Simulation summary

the reaction Me-amd* + NH3* → HMe-amd* + NH2* on Ru(0001) (HMe-amd: N,N'-dimethylacetamidine, Me-amd: N,N'-dimethylacetamidinate) was studied in optB88-vdW//rev-vdW-DF2 (remark: not checked against measurements), where its reaction energy (each species adsorbed separately) equals 0.23 eV.